Calculated properties

Calculations on a nanosheet of PbGeCTe (biaxial in-plane strain ε = -2%) with DFT-PBEsol yield a calculated energy band gap of 0.00 eV.
With DFT-HSE06, we obtain for monoclinic Ga$_2$S$_3$ a calculated energy band gap of 3.02 eV. Experimentally, Ga2S3 (Cc) has a band gap of 3.2 eV.